First-principles data

Ta$_2$GaC MAX phase (No. 194), substitutional Sb on the Ga site, on 1 of 8 sublattice sites
functional: hybrid DFT (HSE06)
average DOS within approximately ±0.4 eV of the Fermi level: 0.312 states/eV per atom

Ca$_3$Pd$_7$Ag$_2$ (No. 12), neutral Ag vacancy, 36-atom host supercell
functional: AM05
average DOS within approximately ±0.4 eV of the Fermi level: 0.486 states/eV per atom